compound; system; theory; remark; calculated mean energy of the Ge s level in the gap (above the valence band edge) [eV]; calculated bottom of the Ge s level in the gap (above the valence band edge) [eV]; calculated top of the Ge s level in the gap (above the valence band edge) [eV]; filling of the Ge s level in the gap [%]; share on Ge of the Ge s level in the gap [%]
substitutionally Ge-doped Zn2SnO4 (P4122) (6.25% of Zn sites, 1.5×10²¹ cm⁻³); periodic array of neutral dopants, site beside 4 O, at the undoped r2SCAN lattice, site symmetry 2, no spin-orbit coupling; TASK on r²SCAN geometries; "not checked against measurements; another form is close in energy, and other methods may prefer it"; 2.02; 1.71; 2.08; 100; 30